YSr2Tl3O8 (Pmc21, #26) by DFT (r2SCAN) → work of adhesion to Pt(111) by r2SCAN 1.28 J/m², energy of the interface with Pt(111) by r2SCAN 1.31 J/m², wetting ratio with Pt(111) by r2SCAN 0.38